Calculations on one impact of a neutral 6.8 eV Xe atom on bare Pt(111) (incident at 45° from the normal, on a line that passes 0.88 Å from Pt at the top and 1.29 Å from Pt at the top, slab at 0 K) with r²SCAN molecular dynamics (remark: not checked against measurements; one trajectory, not a mean) yield a kinetic energy of the reflected Xe of 3.23 eV, a share of its energy that the reflected Xe keeps of 47.5 %, an exit angle of the reflected Xe (from the normal) of 47 degrees and a scattering angle of the reflected Xe (from its incident direction) of 90 degrees.